crystal	symmetry	method	result
AgAu6	R-3	DFT-r2SCAN	interband ε2 (3 eV) 5.3; interband ε2 (5 eV) 4.3
Sc2CrSbO8	Cmmm	r2SCAN+U	volume 11.2 Å³/atom
CaPd6Si4	P-6m2	DFT-r2SCAN	wavelength (dip in reflectance) 560 nm; reflectance (dip in reflectance) 44 %
La4PN2Te2	C2/m	r2SCAN+rVV10	mean electron effective mass 5.90 m_e
Ti2NbPtN	P4/mmm	DFT-r2SCAN	unscreened plasma energy of free electrons 3.69 eV; least unscreened plasma energy over polarisations 3.48 eV; lowest plasmon 13.59 eV; sunlight absorbed by an opaque piece 43 %; daylight through a 10 nm film 21 %; width of hyperbolic range 0.00 eV
Cu5Te6	C2/m	DFT-r2SCAN	states at the Fermi level per eV per atom of its element (Cu 3d) 0.21; states at the Fermi level per eV per atom of its element (Te 5s) 0.013; states at the Fermi level per eV per atom of its element (Te 5p) 0.73
La2SnO2Se3	Pnma	r2SCAN shifted to the HSE06 gap	calculated onset above band gap 0.08 eV; onset of direct absorption at 10 per μm 3.25 eV; direct absorption at 589 nm 0.88 per μm; efficiency of an ideal solar cell 0.5 μm thick by direct absorption 19.4 %
BaRhInGe	P4/nmm	DFT-HSE06	calculated band gap 0.00 eV
Ba2LaZn6	P6/mmm	DFT-r2SCAN	interband ε2 (0.5 eV) 67; interband ε2 (0.75 eV) 51; interband ε2 (1 eV) 42; interband ε2 (1.25 eV) 28; interband ε2 (1.5 eV) 15; interband ε2 (2 eV) 8.1
InPuBr5	P-1	r2SCAN+rVV10	nearest neighbours (In–Br) 2.73 Å; nearest neighbours (Pu–Br) 2.79 Å
HfZrFe	C2/m	DFT-r2SCAN	nearest neighbours (Zr–Fe) 2.57 Å; nearest neighbours (Hf–Fe) 2.61 Å
dicobalt silicide	Pnma	DFT-r2SCAN	log moment slope with log volume 1.49; hydrostatic bulk modulus 232 GPa
Li4FeH6	R-3c	r2SCAN shifted to the HSE06 gap	refractive index at 589 nm (across c) 1.93; refractive index at 589 nm (along c) 1.95
ScRh3Sb2	C2/m	DFT-r2SCAN	states at Fermi level with spin-orbit coupling 0.46 per eV per atom
Cs2PdBr4	P4/mmm	r2SCAN+rVV10	volume 40.7 Å³/atom
CaLaInSn	Pmmm	DFT-r2SCAN	formation energy -0.70 eV/atom